Q: What does r²SCAN+rVV10 on rescaled rev-vdW-DF2 geometries give for C substituting for one Ni atom 4.0 Å beneath the (111) surface of ferromagnetic Ni (relaxed C position: off-site) (remark: the same calculation in rev-vdW-DF2 missed its lab check on pure metals)?
A: The substitution energy (C taken from gaseous CH4 minus 2 H2, Ni returned to ferromagnetic solid Ni) is 3.63 eV.

Task: estimate the DFT-r2SCAN result for an ordered alloy with Te on 1 of 16 Si sites in Si in Fd-3m (neutral Si15Te cell of symmetry F-43m, in shear on (111) along [11-2], other stresses relaxed).
Answer: strain normal to the plane (at 1.4% shear strain) 0.0 %, strain normal to the plane (at 3.5% shear strain) 0.1 %, strain normal to the plane (at 7% shear strain) 0.4 %, strain normal to the plane (at 8.8% shear strain) 0.5 %, strain normal to the plane (at 10.5% shear strain) 0.6 % and strain normal to the plane (at 14% shear strain) 0.9 %

Q: What does r²SCAN+rVV10 give for CO/β-Si₃N₄(0001) with 6.0 OH and 6.0 NH per nm² (associative (non-dissociative) adsorption at 0.67 nm⁻²) (remark: the surface is metastable, as it has a lower form)?
A: The net Bader charge on the adsorbate is 0.01 e and the vacuum level shift on adsorption is -0.09 eV.

Q: What does DFT-r2SCAN give for an O atom (bonded to 4 In; 3.19 Å from the defect) at an O vacancy holding one H (charge +1; as H on metal; the missing O was bonded to 3 In; nearest metals In at 2.0 Å, In at 2.1 Å, In at 2.2 Å, In at 3.7 Å and In at 3.7 Å) in a-InGaO (In:Ga = 3:1) (remark: such values missed their lab check; a learned potential made the glass)?
A: The quadrupole coupling C_Q of ¹⁷O is -0.85 MHz and the field-gradient asymmetry η is 0.59.

Q: What does HSE06 ΔSCF on r²SCAN geometries give for the Cu(Zn)–V(O) center in ZnO (charge -1, atom: Zn with 3 O at 2.01 to 2.02 Å and 1 Cu at 2.52 Å, 1.7 Å from the defect) (remark: such values missed their lab check, which had only other elements)?
A: The core-level Zn 2p binding-energy shift (relative to the perfect crystal) is -0.20 eV.

Q: What does r²SCAN+rVV10 give for wurtzite AlN with 33.3% Ga on the cation sublattice (unstressed, disorder represented by a single Al₃₂Ga₁₆N₄₈ quasirandom cell)?
A: The lattice constant a is 3.126 Å and the lattice constant c is 5.048 Å.

Q: What does r²SCAN-D4//ωB97X-D3(BJ) give for the gas-phase electron-impact dissociative ionization e + InH₂F → InHF⁺ + H + 2e (remark: not checked against measurements)?
A: The thermochemical threshold energy at 0 K is 10.59 eV.

Q: What does DFT-r2SCAN give for W substituting for Sc at the Σ5 (210)[001] symmetric tilt grain boundary in L12 Al3Sc (one solute atom per 1.12 nm²) (remark: not checked against measurements)?
A: The Rice-Wang change in the work of separation per solute atom (negative if embrittling) (solute at its most stable site on either fracture surface) is -0.30 eV, the change in the work of separation per area (solute at its most stable site on either fracture surface) is -0.04 J/m² and the free-surface segregation energy from a substitutional site in bulk Al3Sc (negative if bound) (solute at its most stable site on either fracture surface) is -0.74 eV.

Q: What does PBEsol ΔSCF on r²SCAN+rVV10 geometries give for a C atom (in C2H7Si; bonded to 3 H and Si; one of 2 alike) of reacted SiHMe3 (split into C2H7Si (on Al and O) and CH3 (on Al)) on bare α-Al2O3(0001) (coverage 0.73 per nm²) (remark: not checked against measurements; other products may be lower)?
A: The core-level C 1s binding-energy shift (relative to C bonded to 3 H and Si in gaseous SiHMe3) is -0.61 eV.

Task: estimate the RPBE//rev-vdW-DF2 result for the overall reaction MoBr₄(g) + 2 HCOOH(g) → Mo(s) + 2 CO₂(g) + 4 HBr(g) (remark: this method missed its lab check, putting depositions too far uphill).
Answer: electronic reaction energy 0.81 eV, reaction free energy with each gas at 1 bar (200 °C) -1.27 eV, reaction free energy with each gas at 1 bar (300 °C) -1.61 eV and reaction free energy with each gas at 1 bar (400 °C) -1.96 eV

Q: What does DFT-r2SCAN give for an O atom (bonded to 1 Ga and 3 Zn; 3.21 Å from the defect) at an O vacancy holding one H (charge +1; as H on metal; the missing O was bonded to 1 In, 1 Ga and 1 Zn; nearest metals Zn at 1.7 Å, Ga at 2.0 Å, In at 2.6 Å, Ga at 3.1 Å and Ga at 3.2 Å) in a-In–Ga–Zn–O with cation ratio In:Ga:Zn = 1:3:2 (remark: not checked against measurements; a learned potential made the glass; without the cell's charged background, about 0.2 eV higher per unit of positive charge; with the core hole its sign may differ)?
A: The initial-state O 1s binding-energy shift (relative to its element's mean in the defect-free film) is 0.03 eV and the initial-state O 1s binding-energy shift (relative to the same atom without the defect) is -0.10 eV.

Task: estimate the RPBE ΔSCF on r²SCAN+rVV10 geometries result for a Cl atom (bonded to Sn) of intact adsorbed SnCl4 on RuAl(110) (clean surface) (at a coverage of 1.00/nm²) (remark: its lab check passed, but had no case like this; partly dissociated, with a bond stretched by over 18%; at best metastable, as a reacted form is lower; a charge-transfer final state, so the main line may lie higher).
Answer: core-level Cl 2p3/2 binding energy (from the Fermi level, calibrated to one measured line) 198.03 eV

Task: estimate the DFT (LDA) result for polar orthorhombic (Pca21) HfO₂ with Si on 6.25% of the cation sites (in-plane cell vectors of the polar phase's (001) plane scaled by +1% biaxial strain, own orientation of lowest energy, one special quasi-random Hf₃₀Si₂O₆₄ cell) (remark: not checked against measurements).
Answer: shortest edge of the pseudocubic cell 4.919 Å, middle edge of the pseudocubic cell 4.998 Å and longest edge of the pseudocubic cell 5.259 Å

Q: What does DFT-r2SCAN give for an O atom (bonded to 1 In, 2 Ga and 1 Zn; 2.49 Å from the defect) at an O vacancy holding one H (charge -1; as H on metal; the missing O was bonded to 3 Ga; nearest metals Ga at 1.9 Å, Ga at 2.4 Å, Ga at 2.5 Å, Ga at 2.7 Å and Zn at 3.4 Å) in amorphous InGaZnO4 (cooled at 3 K/ps) (remark: such values missed their lab check; a learned potential made the glass; it may ionize in a larger cell; metals trap two of the electrons, and in HSE06 such forms are almost never as stable as charge +1)?
A: The quadrupole coupling C_Q of ¹⁷O is 3.51 MHz and the field-gradient asymmetry η is 0.53.

Task: estimate the DFT-r2SCAN result for 4H-SiC (P63mc) with Ga on 2.08% of the Si sites (1.0×10²¹ cm⁻³) (periodic array of neutral dopants, site beside 4 C (hexagonal), at the undoped r2SCAN lattice, site symmetry 3m, no spin-orbit coupling) (remark: the same calculation in HSE06 missed its lab check; another form is close in energy, and other methods may prefer it).
Answer: optical effective mass along c (undoped host with as many holes in rigid bands) 1.02 m_e and optical effective mass perpendicular to c (undoped host with as many holes in rigid bands) 1.11 m_e

Task: estimate the LAK on r²SCAN geometries result for a Ga atom (bonded to 4 O; 3.26 Å from the defect) at interstitial H (charge +1; as a hydroxyl; nearest metals In at 2.4 Å, In at 2.6 Å, In at 2.7 Å, Zn at 2.7 Å and In at 3.1 Å) in a-In–Ga–Zn–O with cation ratio In:Ga:Zn = 4:1:1 (remark: such values missed their lab check; a learned potential made the glass).
Answer: quadrupole coupling C_Q of ⁷¹Ga 29.0 MHz

Task: estimate the PBEsol on r²SCAN+rVV10 geometries result for a (001) superlattice of anatase TiO2 and GeO2 (3 and 1 cation planes in turn, stress-free, space group P-4m2, the ideal anatase cell's axes a ≤ b) (remark: not checked against measurements).
Answer: mean Born effective charge of O along a -2.91 e, mean Born effective charge of O along b -2.91 e and mean Born effective charge of O along c -2.58 e

Task: estimate the r²SCAN+rVV10 on rescaled r²SCAN geometries result for C bound to the Si vacancy in CoSi in No. 198 (remark: not checked against measurements).
Answer: log10 of the vacancies per host atom needed to trap half of the C (100 °C) -44.9, log10 of the vacancies per host atom needed to trap half of the C (400 °C) -25.1 and log10 of the vacancies per host atom needed to trap half of the C (800 °C) -15.9

Q: What does ωB97M-V//ωB97X-D3(BJ) give for the dissociation of gas-phase HfCl₄(OH₂)⁺ into HfCl₃(OH₂)⁺ and Cl (remark: not checked against measurements)?
A: The dissociation energy at 0 K is 1.03 eV.

Q: What does rev-vdW-DF2 give for the CNH/Ru(101̄1) adsorption system?
A: The net Bader charge on the adsorbate is -0.71 e, the work function change on adsorption (one adsorbate per 0.93 nm²) is -0.47 eV and the highest harmonic wavenumber of the adsorbate is 3400 cm-1.

Q: What does HSE06-D3(BJ) on r²SCAN+rVV10 geometries give for one CO molecule on free-standing monolayer h-BN with a triangular nine-atom hole (six B and three N) whose 9 rim atoms each carry one H (in its physisorption well on the way out)?
A: The calculated gap between the filled and empty levels at Γ (in a periodic sheet of 96 atoms) is 5.17 eV.

Q: What does ωB97M(2)//PBE0-D3(BJ) give for the gas-phase reaction SiH3(NEt2) → SiH(NEt2) + H2 (remark: the same calculation in ωB97M-V missed its lab check)?
A: The activation enthalpy at 298 K (one step) is 258.9 kJ/mol.

Q: What does r²SCAN on HSE06 geometries give for the point defect Li(In) in c-In₂O₃ (charge -1, spin 1/2, on the In site with 6 O at a mean 2.19 Å, about C1 symmetry, nucleus: O with 1 Li at 2.09 Å and 3 In at 2.15 to 2.18 Å, 2.92 Å from the atom with the most spin) (remark: this charge is never the stable one)?
A: The quadrupole coupling eQVzz/h of ¹⁷O is 2.72 MHz and the net spin on the atom (in its Voronoi cell) is 0.057 electrons.

Q: What does RPBE + harmonic transition-state theory on rescaled rev-vdW-DF2 geometries and vibrations give for outward diffusion of O at the Al-terminated Al3Ti(110) surface (1.4 O atoms/nm², from its most stable site up to 2.15 Å deep to that on the surface) (remark: not checked against measurements)?
A: The log10 of the rate constant in s⁻¹ (200 °C) is 9.3, the log10 of the rate constant in s⁻¹ (300 °C) is 9.9 and the log10 of the rate constant in s⁻¹ (400 °C) is 10.3.